First-principles data

When Al72La23Ba (P-6m2) (spin-paired calculation) is calculated with DFT (r2SCAN), the density is 4.04 g/cm³, the cohesive energy is 4.12 eV/atom and the states at Fermi level is 0.348 per eV per atom.

We ran DFT (r2SCAN) on Gd2Zn (I4/mmm) and found that its density is 7.90 g/cm³, its energy above competing phases is -3 meV/atom, its cohesive energy is 3.42 eV/atom and its states at Fermi level is 0.77 per eV per atom.

When Rb2Pd3PtO6 (R-3m) is calculated with DFT (r2SCAN), the density is 6.08 g/cm³, the energy above competing phases is -28 meV/atom and the cohesive energy is 3.96 eV/atom.

We ran r2SCAN+rVV10 on Hg3MgTe4 (P-43m) and found that its density is 6.86 g/cm³, its energy above competing phases is 13 meV/atom and its cohesive energy is 2.12 eV/atom.

When GaP is calculated with r2SCAN+rVV10, the density is 4.16 g/cm³, the energy above competing phases is -433 meV/atom and the cohesive energy is 3.80 eV/atom. In experiments on it, the density is 4.13 g/cm³ (zincblende, 300 K) and the cohesive energy is 3.56 eV per atom.

We ran r2SCAN+rVV10 on GaCdCuTe3 (Cm) and found that its density is 5.92 g/cm³, its energy above competing phases is 22 meV/atom and its cohesive energy is 3.01 eV/atom.

We ran DFT (r2SCAN) on Pd3Si (Pnma) and found that its density is 9.94 g/cm³, its energy above competing phases is -52 meV/atom, its cohesive energy is 4.85 eV/atom and its states at Fermi level is 0.20 per eV per atom. Experiment gives it a density of 10.12 g/cm³ (cementite (D011), calculated from X-ray cell).

We ran DFT (r2SCAN) on SnGa32Ba7O56 (C2) (spin-paired calculation) and found that its density is 4.89 g/cm³ and its cohesive energy is 5.02 eV/atom.

We ran DFT (r2SCAN) on Cu2O (Fm-3m) (spin-paired calculation) and found that its density is 7.20 g/cm³, its cohesive energy is 3.48 eV/atom and its states at Fermi level is 1.064 per eV per atom. Experiment gives Cu2O (Pn-3m) a cohesive energy of 1094.4 kJ/mol (standard enthalpy of atomisation at 298 K). Experiment gives Cu2O (cuprite, Pn-3m) a density of 6.14 g/cm³ (from specific gravity).

When NiCu2TeO6 (I212121) is calculated with r2SCAN+U, the density is 6.24 g/cm³ and the energy above competing phases is 15 meV/atom.

We ran r2SCAN+rVV10 on Cs3As2Br9 (P-3m1) and found that its density is 4.46 g/cm³, its energy above competing phases is -55 meV/atom and its cohesive energy is 2.80 eV/atom.

When SnPtEr (P-62m) is calculated with DFT (r2SCAN), the density is 12.58 g/cm³, the energy above competing phases is -126 meV/atom and the states at Fermi level is 0.29 per eV per atom.

We ran r2SCAN+rVV10 on Ga4CaO7 (C2/c) and found that its density is 4.45 g/cm³, its energy above competing phases is 27 meV/atom and its cohesive energy is 5.20 eV/atom.

When Al8Fe4Y (I4/mmm) is calculated with DFT (r2SCAN), the density is 4.62 g/cm³, the energy above competing phases is -28 meV/atom, the cohesive energy is 4.34 eV/atom and the states at Fermi level is 0.48 per eV per atom.

When GaMg3N (Pm-3m) is calculated with hybrid DFT (HSE06), the density is 3.34 g/cm³ and the energy above competing phases is 111 meV/atom.

We ran DFT (r2SCAN) on CoCuLi2O4 (P2/m) and found that its density is 5.04 g/cm³, its energy above competing phases is 12 meV/atom and its cohesive energy is 4.40 eV/atom.

We ran DFT (r2SCAN) on Zn3Rb2O4 (C2/c) and found that its density is 5.15 g/cm³, its energy above competing phases is -28 meV/atom and its cohesive energy is 3.48 eV/atom.

When Al2Zn15Y2 (R-3m) is calculated with DFT (r2SCAN), the density is 6.79 g/cm³, the energy above competing phases is 2 meV/atom, the cohesive energy is 2.25 eV/atom and the states at Fermi level is 0.17 per eV per atom.

When ZnSrOTe (P63mc) is calculated with r2SCAN+rVV10, the density is 5.32 g/cm³, the energy above competing phases is 12 meV/atom and the cohesive energy is 4.06 eV/atom.

When Ti4LiN4 (I4/m) is calculated with r2SCAN+rVV10, the density is 4.50 g/cm³, the energy above competing phases is 70 meV/atom, the cohesive energy is 6.23 eV/atom and the states at Fermi level is 0.35 per eV per atom.

When Pd is calculated with DFT (PBEsol), the density is 12.15 g/cm³, the energy above competing phases is 0 meV/atom and the states at Fermi level is 2.43 per eV per atom. As measured, Pd (Fm-3m) has a density of 11.97 g/cm³ (fcc).

We ran DFT (r2SCAN) on corundum-type Ti2O3 (R-3c) and found that its density is 4.63 g/cm³, its energy above competing phases is -21 meV/atom, its cohesive energy is 6.73 eV/atom and its states at Fermi level is 0.21 per eV per atom. When it is measured, the density is 4.574 g/cm³ (X-ray) and the cohesive energy is 6.666 eV per atom.

When Bi31NiO32Se16 (P4mm) is calculated with DFT (r2SCAN), the density is 9.29 g/cm³, the energy above competing phases is 19 meV/atom and the cohesive energy is 3.61 eV/atom.

When Cu2MgLa (P63/mmc) is calculated with DFT (r2SCAN), the density is 5.79 g/cm³, the energy above competing phases is 30 meV/atom, the cohesive energy is 3.51 eV/atom and the states at Fermi level is 0.74 per eV per atom.